Computed values

Compound; Symmetry; Method; Remark; Excess enthalpy over a mechanical mixture of Cm MgCd4HgSe6 and Cm MgCd4HgS6 [meV per atom]
MgCd4HgSeS5; Cm; LAK; doubtful: it includes the strain energy of another functional's geometry; 5.468